PBEsol on r²SCAN+rVV10 geometries predicts that TiO2 with a rutile-type crystal structure ((111) film at +0.5% biaxial strain, space group C2/c, the ideal rutile cell's axes a ≤ b) (remark: this method missed its lab check; its symmetry isn't settled) has an optical dielectric constant along the a axis of 7.34, an ε∞ (E ∥ b) of 7.34 and a high-frequency dielectric constant along c of 8.85.
PBEsol predicts that TiO2 with a rutile-type crystal structure ((111) film strained 25% of the way to the lattice of RhO2, space group Imma, the ideal rutile cell's axes a ≤ b) (remark: the same calculation in PBEsol on the r2SCAN+rVV10 structure missed its lab check; its symmetry isn't settled) has an optical dielectric constant along the a axis of 7.29, an ε∞ (E ∥ b) of 7.29 and a high-frequency dielectric constant along c of 8.75.